When the band of the O-H stretch of weakly hydrogen-bonded OH bonded to Si (one mode per cell) at the reacting site before the step O-H* + GaMe3 → O-GaMe2* + CH4 on low-cristobalite SiO₂(101) (single-silanol coverage: 4.9 nm⁻²) (1.6 nm² cell) is calculated with rev-vdW-DF2, the mean bond distance of the stretching bonds is 0.981 Å.